DFT-PBEsol gives YSc2Al2N5 (R3m, rhombohedral) (at 1.5 GPa) a calculated energy band gap of 0.28 eV.
r²SCAN+rVV10 gives GaAl5As6 (Pmm2, orthorhombic) (+2% uniaxial strain along [010], other dimensions held) a calculated energy band gap of 1.61 eV.
DFT-HSE06 predicts that HfZrTi2O8 (C222, orthorhombic) (+2% biaxial strain in the (100) plane) has a calculated energy band gap of 3.76 eV.
DFT-HSE06 predicts that 4H-GeC (P63mc) (started as P63mc) has a calculated energy band gap of 3.02 eV.
MS2 predicts that PbCdSe2 (Cm, monoclinic) has a calculated energy band gap of 0.70 eV.
DFT-PBEsol predicts that ZrTiN2 (Cmmm, orthorhombic) has a calculated energy band gap of 0.00 eV.
DFT-PBEsol gives YSc2In2N5 (R3m, rhombohedral) (R3m order with 25% unlike pairs) a calculated energy band gap of 1.19 eV.
PW91 gives SnSiGeC (R3m, rhombohedral) a calculated energy band gap of 0.00 eV.